First-principles data

r²SCAN on r²SCAN+rVV10 geometries run on bare NiAl(110), surface Ni atom (bonded to 6 Al and 4 Ni, and to C of the adsorbate; level with the adsorbate-free surface's top heavy atom; one of 2 alike) beside intact adsorbed W(CO)6, coverage 1.08 per nm² (remark: at best metastable, as a reacted form is lower) finished: Bader charge of Ni (ground state) = -1.22 e, Bader charge of Ni (with the core hole, counting its charge) = -0.57 e